TlIBr3 [P-1] by r2SCAN+rVV10 => average Bader volume per Tl atom 30.9 Å³, average Bader volume per I atom 32.8 Å³, average Bader volume per Br atom 34.9 Å³
InPb2GeS5 [No. 36] by r2SCAN meta-GGA => average Bader volume per Pb atom 24.5 Å³, average Bader volume per In atom 16.1 Å³, average Bader volume per Ge atom 14.3 Å³, average Bader volume per S atom 26.9 Å³
PbBa4F10 [No. 139] by r2SCAN meta-GGA => average Bader volume per Ba atom 24.1 Å³, average Bader volume per Pb atom 21.8 Å³, average Bader volume per F atom 16.2 Å³
AlFe3Zr2 [No. 166] by r2SCAN meta-GGA => average Bader volume per Zr atom 15.1 Å³, average Bader volume per Fe atom 16.8 Å³, average Bader volume per Al atom 11.4 Å³
Rh2Sr6NI3 [No. 12] by r2SCAN+rVV10 => average Bader volume per Sr atom 20.3 Å³, average Bader volume per Rh atom 39.2 Å³, average Bader volume per N atom 23.9 Å³, average Bader volume per I atom 47.2 Å³
α-diuranium trinitride by r2SCAN meta-GGA => average Bader volume per U atom 17.8 Å³, average Bader volume per N atom 13.8 Å³
VRh2Ge [No. 139] by r2SCAN meta-GGA => average Bader volume per Rh atom 15.9 Å³, average Bader volume per V atom 9.4 Å³, average Bader volume per Ge atom 13.4 Å³
CaSn2O2(PO4)2 [Fddd] by r2SCAN meta-GGA => average Bader volume per Ca atom 12.8 Å³, average Bader volume per Sn atom 10.1 Å³, average Bader volume per P atom 2.8 Å³, average Bader volume per O atom 14.4 Å³
Pd3NiV2 [No. 25] by r2SCAN meta-GGA => average Bader volume per V atom 10.2 Å³, average Bader volume per Ni atom 12.5 Å³, average Bader volume per Pd atom 16.3 Å³
AlGa4Ba2Ge3 [No. 115] by r2SCAN meta-GGA => average Bader volume per Ba atom 26.2 Å³, average Bader volume per Ga atom 21.5 Å³, average Bader volume per Al atom 17.2 Å³, average Bader volume per Ge atom 24.7 Å³
Ir3Rh3Y2B4 [No. 10] by r2SCAN meta-GGA => average Bader volume per Y atom 13.8 Å³, average Bader volume per Rh atom 15.9 Å³, average Bader volume per Ir atom 17.8 Å³, average Bader volume per B atom 7.5 Å³
CuSr2F8 [No. 12] by r2SCAN meta-GGA => average Bader volume per Sr atom 16.0 Å³, average Bader volume per Cu atom 7.5 Å³, average Bader volume per F atom 12.5 Å³
ZnCs2S2 [No. 72] by r2SCAN+rVV10 => average Bader volume per Cs atom 37.9 Å³, average Bader volume per Zn atom 12.5 Å³, average Bader volume per S atom 34.1 Å³
YAsS [No. 139] by r2SCAN meta-GGA => average Bader volume per Y atom 14.2 Å³, average Bader volume per As atom 22.8 Å³, average Bader volume per S atom 25.3 Å³
PdIrRh [No. 164] by r2SCAN meta-GGA => average Bader volume per Rh atom 13.8 Å³, average Bader volume per Ir atom 14.3 Å³, average Bader volume per Pd atom 14.6 Å³
LiH2C5O4 [No. 2] by r2SCAN meta-GGA => average Bader volume per Li atom 3.1 Å³, average Bader volume per H atom 3.4 Å³, average Bader volume per C atom 8.3 Å³, average Bader volume per O atom 17.4 Å³
C26H10F2N4Se2 [No. 2] by r2SCAN+rVV10 => average Bader volume per C atom 9.7 Å³, average Bader volume per H atom 6.2 Å³, average Bader volume per N atom 22.5 Å³, average Bader volume per Se atom 27.7 Å³, average Bader volume per F atom 14.0 Å³
Bi2AgTi6 [No. 189] by r2SCAN meta-GGA => average Bader volume per Ti atom 13.9 Å³, average Bader volume per Ag atom 26.3 Å³, average Bader volume per Bi atom 31.8 Å³
In2Cu2PdNiHf2 [No. 115] by r2SCAN meta-GGA => average Bader volume per Hf atom 14.0 Å³, average Bader volume per Ni atom 16.0 Å³, average Bader volume per Pd atom 19.8 Å³, average Bader volume per Cu atom 15.0 Å³, average Bader volume per In atom 17.8 Å³
SrSiN2 [Pna21] by r2SCAN meta-GGA => average Bader volume per Sr atom 17.1 Å³, average Bader volume per Si atom 3.3 Å³, average Bader volume per N atom 16.9 Å³
PuMg2Ca2N4 [No. 12] by r2SCAN meta-GGA => average Bader volume per Ca atom 13.7 Å³, average Bader volume per Mg atom 5.8 Å³, average Bader volume per Pu atom 16.6 Å³, average Bader volume per N atom 20.2 Å³
B20 TcSi by r2SCAN meta-GGA => average Bader volume per Tc atom 15.1 Å³, average Bader volume per Si atom 11.6 Å³
AlPt6Pd5 [No. 65] by r2SCAN meta-GGA => average Bader volume per Pd atom 14.2 Å³, average Bader volume per Pt atom 17.1 Å³, average Bader volume per Al atom 5.1 Å³
Ce2YbPdPt2Sn3 [Amm2] by r2SCAN meta-GGA => average Bader volume per Ce atom 20.4 Å³, average Bader volume per Yb atom 16.3 Å³, average Bader volume per Pd atom 21.2 Å³, average Bader volume per Pt atom 27.2 Å³, average Bader volume per Sn atom 23.7 Å³